formula, symmetry, system, method, remark, result, measured
β-Ga₂O₃, -, -, LDA, -, calculated lowest direct bandgap 2.151 eV, "smallest direct gap = 4.9 eV (β, ARPES)"
ordered In₀.₅Al₀.₅N, No. 156, "(11-20) surface plane, 5.0 Å slab", PBE, doubtful: it includes the strain energy of another functional's geometry, γ_surf 1.55 J/m², -
InAlO3, R3m, "(11-20) surface, 6.6 Å film", HSEsol, -, calculated lowest direct bandgap 3.002 eV, -
CaF2-type NiSi₂, -, "(111) surface plane, 18.9 Å slab", PBE, -, ⟨d_NN⟩ 2.341 Å; separation of the film's two opposite outermost atomic planes 17.05 Å; smallest interatomic separation 2.315 Å, -
PtNiS₂, No. 160, "Ni_S (q = 0) (next to 3 Ni), supercell size: 28 atoms", LDA, -, N(E) within ~0.4 eV of E_F 0.608 states/eV per atom, -
GeSiN₂O, No. 8, "(010) surface plane, 7.5 Å slab", r2SCAN+rVV10, -, electron affinity 4.60 eV, -
SiO₂, -, "(001) surface slab, thickness ≈ 9 Å, Se substituted for the outermost O", rev-vdW-DF2, -, valence band maximum below the vacuum level 6.55 eV, -
WSeTe, P-3m1, "sheet, 3 layers", LDA, -, calculated lowest direct bandgap 0.798 eV, -
InAg, No. 123, -, SevenNet-0 (machine-learned potential), doubtful: it relaxed to a cell whose proportions differ from the given one's by over 8%, enthalpy of mixing ΔH_mix with respect to pure I4/mmm indium and I4/mmm silver -2.841 meV/atom, -
Ag₂Ni₃Sn₂, No. 8, -, r2SCAN, -, smallest interatomic separation 2.413 Å, -
Pb₃S₂Se, No. 2, "Va_S (q = 0) (site 1 of 3), 36-atom supercell, referenced to the pure elements", r2SCAN, -, energy of formation 2.62 eV, -
Fe3NiO4, Pm-3m, -, revTPSS, -, magnetic moment per atom 1.75 μ_B/atom, -
AgCuAl₆, No. 47, "Pd_Cu, 1 out of 4", PBE, -, cell parameter a 2.841 Å; lattice parameter b 5.728 Å; cell length c 7.866 Å; average distance from the dopant site to its 12 nearest neighbors 2.778 Å; relative variation of the volume per atom 0.376 %, -
YCu₄Al₈, No. 71, "Va_Cu (q = 0), 26-atom supercell, referenced to the pure elements", SCAN, doubtful: it includes the strain energy of another functional's geometry, energy of formation 1.20 eV, -
GeS₂-II, -, "(110) surface plane, 13.8 Å slab", PBEsol, -, electron affinity 4.67 eV, -
Ti₄MoN₅, No. 12, "(100) surface plane, 4.3 Å slab", PBEsol, -, γ_surf 3.07 J/m², -